Ba3Sr(C2O4)4 (P1) by r2SCAN => mean Bader charge (Ba) 1.71 e, mean Bader charge (Sr) 1.72 e, mean Bader charge (C) 1.75 e, mean Bader charge (O) -1.30 e
TaNbMnRu (P4mm) by r2SCAN => electrons per atom (filled shells, Ta 5d) 3.9, band centre from the Fermi level (filled shells, Ta 5d) -3.57 eV, electrons per atom (filled shells, Nb 4d) 4.2, band centre from the Fermi level (filled shells, Nb 4d) -3.26 eV, electrons per atom (filled shells, Mn 3d) 5.9, band centre from the Fermi level (filled shells, Mn 3d) -2.45 eV
Zn2AlO2N (Cmc2_1) by r2SCAN => mean Bader basin volume (Zn) 10.6 Å³, mean Bader basin volume (Al) 3.7 Å³, mean Bader basin volume (O) 13.5 Å³, mean Bader basin volume (N) 15.9 Å³
Na2OsO5(O2) (P2_1) by r2SCAN => electron mass (at 14° from [101]) 5.1 m_e, electron mass (along b) 11 m_e, electron mass (at 16° from [10−1]) 33 m_e
ZnNiMnF6 (P-31c) by r²SCAN+U => mean Bader basin volume (Zn) 8.5 Å³, mean Bader basin volume (Ni) 8.7 Å³, mean Bader basin volume (Mn) 10.2 Å³, mean Bader basin volume (F) 13.2 Å³
Ba2ErBiO6 (C2/m) by r2SCAN => distance to the next valence band 0.00 eV
CsMnGe2Br8 (P-1) by r²SCAN+U+rVV10 => net magnetic moment 0.3 μB/atom
Cu5Ga2S7 (C2) by r2SCAN => formation energy -0.5 eV/atom